Simulation summary

| crystal | space group | case | functional | electronic DOS in a window of about ±0.4 eV centered on the Fermi energy [states/eV per atom] |
|---|---|---|---|---|
| HfTaTe4 | #164 | Bi on the Hf site, 1 in 4 | PBE+D3(BJ) | 0.479 |